Calculated properties

We ran B1WC on ZnMgCu2P4O14 (#5) (remark: doubtful: it includes the strain energy of another functional's geometry) and found that its E_mix (ref. CuZnP2O7 and CuMgP2O7, both C2/c) is -0.651 meV/atom.